Simulation summary

## the gas-phase ion-pair formation e⁻ + BH2(tBu) → BH2⁻ + tBu⁺ + e⁻
PBE0-D3(BJ)//ωB97X-D3(BJ) results
remark: not checked against measurements; a ground state's spin is unsure
thermodynamic threshold (T = 0 K): 10.23 eV

## clean tungsten (110) surface, reaction MoOF4 → MoF4* + O* at a full inhibitor layer of acetic acid (bound by AcOH → C2H3O2* + ½ H2; 7.4 per nm²), 1.48 nm² surface unit cell
rev-vdW-DF2//r²SCAN+rVV10 results
remark: not checked against measurements; from a constrained structure, not a true saddle; the adsorbed precursor is ionized, so this holds only at about one per cell; the inhibitors move aside, over an unknown barrier
ΔE‡ (from the adsorbed state): 2.86 eV

## bare Ge(100), with buckled dimers (p(2×2)), Cl atom (bonded to Mo) of intact adsorbed MoO2Cl2, coverage 0.78 per nm²
PBEsol ΔSCF on r²SCAN+rVV10 geometries results
remark: its lab check passed, but had no case like this; less sure, as electrons probably drifted into a level that the hole pulls down
Cl 2p3/2 core-electron binding energy (CEBE) from the adsorbate-free substrate's vacuum level on a scale anchored to one measured line: 203.31 eV

## reaction Co(iPr-amd)2(g) + Al(C2H5)3(g) → CoAl(s) + 2 CH3CN(g) + 8 C2H4(g) + 2 HCN(g) + 9/2 H2(g), iPr-amd: N,N'-diisopropylacetamidinate
ωB97M(2) with measured sublimation enthalpies and rev-vdW-DF2's formation energy of the solid results
remark: the same calculation in ωB97M-V missed its lab check
enthalpy change of the reaction at 298 K: 10.05 eV

## Ca-doped polar orthorhombic ZrO2 (Pca2₁) with Ca on 3.12% of cation sites and charge-compensating vacancies on 1.56% of O sites, (001) film, in-plane biaxial strain +1%, a single quasi-random Zr31CaO63 configuration, best (lowest) unconstrained path found for reversing P in 32 f.u.
r²SCAN results
remark: not checked against measurements
ferroelectric switching barrier: 18.3 meV per formula unit

## gaseous Ir(CO)(PF3)⁺, singlet, cation of: carbonyl(trifluorophosphine)iridium
B2GP-PLYP-D3(BJ)//ωB97X-D3(BJ) results
relative electronic energy of the triplet (singlet = 0): 0.70 eV

## MoCp(CO)2(NO) adsorbed on Mo(110) precovered with 11.4 O per nm², 1.75 nm² surface supercell
rev-vdW-DF2 results
remark: the layer rearranges into a higher form than its reference, and a lower one may exist; the layer has a lower arrangement that the search missed
longest C-O bond length in the adsorbate: 1.22 Å
internal Mo-N bond length of the adsorbate: 2.13 Å
internal N-O bond length of the adsorbate: 1.41 Å

## Br-adsorbed Ru(0001) (θ = 5.3 Br/nm², initially adsorbate-free surface), reaction 1/2 Br2(g) → Br(surface), surface unit cell of 0.76 nm²
rev-vdW-DF2//r²SCAN+rVV10 results
remark: r2SCAN+rVV10 missed its lab check
coverage-averaged reaction energy, 0 → this coverage: -2.52 eV
mean energy change of the reaction on going from 4.0 nm⁻² to this coverage: -2.61 eV

## clean copper (111) surface, reaction [C5H7O2]* + Ru(tmm)(CO)3 → [C5H7O2]Ru(tmm)(CO)2* + CO (Ru(tmm)(CO)3 = tricarbonyl(trimethylenemethane)ruthenium) at a full inhibitor layer of acetylacetone (enol) (bound by Hacac → C5H7O2* + ½ H2; 2.7 per nm²), 1.48 nm² surface unit cell
r²SCAN+rVV10 results
remark: not checked against measurements; from a constrained structure, not a true saddle
ETS − E(separated reactants): 1.73 eV
ΔE‡ (from the adsorbed state): 2.14 eV

## Ti(N(CH3)2)2Cl2 adsorbed on N/Ti-terminated TiN(100)
optB88-vdW//rev-vdW-DF2 results
remark: the same calculation in rev-vdW-DF2 missed its lab check on binding energies
G_ads (harmonic), 10 Pa, 200 °C: -1.79 eV
G_ads (harmonic), 10 Pa, 300 °C: -1.42 eV
G_ads (harmonic), 10 Pa, 400 °C: -1.05 eV

## gas-phase protolysis Mo(N(CH3)2)4 + CH3OH → Mo(N(CH3)2)3(CH3O) + HN(CH3)2
transition-state theory with Eckart tunneling on PBE0-D3(BJ)//ωB97X-D3(BJ) results
remark: the same calculation in ωB97M-V missed its lab check on rates
log10 k at 100 °C (high-pressure limit, k in cm³ molecule⁻¹ s⁻¹): -16.6
log10 k at 200 °C (high-pressure limit, k in cm³ molecule⁻¹ s⁻¹): -16.2
log10 k at 300 °C (high-pressure limit, k in cm³ molecule⁻¹ s⁻¹): -15.8
log10 k at 400 °C (high-pressure limit, k in cm³ molecule⁻¹ s⁻¹): -15.5

## F_O in amorphous In-Ga oxide (In:Ga = 1:1), in place of an O atom that was bonded to Ga at 1.88 and 1.93 Å and In at 2.17 Å, Fermi level at the bottom of the conduction band, with 1/2 F2 and 1/2 O2 as references
DD-PBE0 results
remark: a learned potential made the glass; not checked against measurements; one site in one model; includes a lasting rearrangement of the glass
formation energy in charge state +1: -0.77 eV
formation energy in charge state -1: 0.73 eV

## reaction Ir(Cp)* → Ir(cyclo[CCHCHCHCH])* + H* on Ir(111)
RPBE//rev-vdW-DF2 results
remark: this method puts whole depositions too far uphill
reaction energy with each species adsorbed separately: 1.40 eV

## electron-attachment-induced fragmentation of an isolated Ta(SH)4 molecule into isomerized Ta(SH)3⁻ and SH
r²SCAN-D4//ωB97X-D3(BJ) results
remark: not checked against measurements
thermodynamic threshold (T = 0 K): 0.43 eV

## Mn-doped polar orthorhombic HfO2 (Pca2₁) with Mn on 6.25% of cation sites and charge-compensating vacancies on 3.12% of O sites, no applied stress, one SQS realization with cell contents Hf30Mn2O62
HSE results
remark: not checked against measurements
calculated band-gap energy (counting any defect levels): 3.8 eV

## splitting of cyclo[CH2CH2CH2CHCH] into cyclo[CH2CH2CHCHCH] and atomic hydrogen on silicon-terminated PtSi(011) (all species adsorbed, axes b < a < c)
harmonic transition-state theory on optB88-vdW//rev-vdW-DF2 results
remark: the same calculation in rev-vdW-DF2 missed its lab check on barriers; no saddle, as the path falls straight to the products
log10 kf(200 °C) in s⁻¹: 2.0
log10 kf(300 °C) in s⁻¹: 3.9
log10 kf(400 °C) in s⁻¹: 5.3
log10(k_rev/s⁻¹) at 300 °C, per site at unit coverages: 3.4
log10 of the reactive uptake coefficient per gas-surface collision at T = 300 °C: 0.0

## transformation of H2O2 plus Si(OH)(GeH3)3 into H2O plus Si(OH)(GeH3)2(OGeH3) under aqueous conditions, 1 M undissociated species in pure water, implicit solvent only
PBE0-D3(BJ)/SMD//B3LYP-D4 results
remark: checked against only a few measurements
ΔG_rxn at 25 °C: -423.2 kJ mol⁻¹

## a-InGaZnO4 (cooling rate 270 K/ps), Zn atom (bonded to 4 O; 3.05 Å from the defect) at an O vacancy (charge +2; the missing O was bonded to 2 In and 1 Zn; nearest metals Zn at 2.0 Å, In at 2.5 Å, In at 2.6 Å, Zn at 2.8 Å and Zn at 3.0 Å)
r²SCAN results
remark: not checked against measurements; a learned potential made the glass; includes a lasting rearrangement of the glass; without the cell's charged background, about 0.2 eV higher per unit of positive charge; with the core hole its sign may differ
initial-state ΔBE(Zn 1s) vs. the Zn mean in the defect-free film: 0.23 eV
initial-state chemical shift of the Zn 1s XPS binding energy from the same atom's defect-free value: 0.07 eV

## amorphous SiO2 with 4.1 OH per nm², reaction O-H* + HfCp2Me2 → O-Hf(C5H5)2Me* + CH4 (HfCp2Me2 = bis(cyclopentadienyl)dimethylhafnium), 1.45 nm² cell, gas at 10 Pa
transition-state theory on ωB97M-V//r²SCAN+rVV10 results
remark: not checked against measurements; one patch of a glass that a learned potential made; the slab has a lower form
Arrhenius desorption energy E_des of the gaseous product, T = 250 °C: 0.07 eV
log10 of the desorption rate constant of the gaseous product in s⁻¹ at 250 °C: 11.9

## amorphous mixed oxide of indium, gallium and zinc in the atomic proportions 1:1:2, O atom (bonded to 2 In, 1 Ga and 1 Zn at 1.91 to 2.32 Å), quenched, defect-free, sample ID 1
r²SCAN with semicore states results
remark: such values missed their lab check; a learned potential made the glass
¹⁷O quadrupolar coupling constant C_Q: -1.91 MHz

## amorphous In-Ga-Zn oxide (In:Ga:Zn = 1:3:2), O atom (bonded to 1 Ga and 2 Zn at 1.81 to 1.96 Å), defect-free, quenched sample 3
HSE06 on r²SCAN geometries results
remark: such values missed their lab check; a learned potential made the glass; the sign means little, as η is near 1
¹⁷O quadrupolar coupling constant C_Q: -3.76 MHz

## Lu-doped tetragonal (P42/nmc) HfO2 with Lu on 12.5% of cation sites and compensating vacancies on 3.12% of O sites, no applied stress, one SQS realization with cell contents Hf28Lu4O62
DFT-LDA results
remark: not checked against measurements
shortest lattice parameter of the pseudocubic cell: 5.031 Å
length of the middle pseudocubic axis: 5.033 Å
max(apc, bpc, cpc): 5.066 Å

## gas-phase dissociative electron attachment e⁻ + AlH2(NEt2) → AlH(NEt2)⁻ + H
B2GP-PLYP-D3(BJ)//ωB97X-D3(BJ) results
remark: not checked against measurements
thermodynamic threshold (T = 0 K): 2.59 eV

## amorphous HfO2 with 6.7 OH per nm², reaction O-[C5H13O2Si]* + Hf(MeCp)2Me(OMe) → O-Hf(MeCp)2(OMe)* + [C5H13O2Si]Me* (Hf(MeCp)2Me(OMe) = methoxo(methyl)bis(methylcyclopentadienyl)hafnium) at a full inhibitor layer of trimethoxy(propyl)silane (bound by Si(nPr)(OMe)3 + H* → SiC5H13O2* + CH4O; 2.5 per nm²), less one molecule per cell,, 1.19 nm² cell
HSE06-D3(BJ)//r²SCAN+rVV10 results
remark: not checked against measurements; a spectator ligand has slipped on or left its metal; one patch of a glass that a learned potential made
reaction energy from the separated reactants to the adsorbed products: -0.01 eV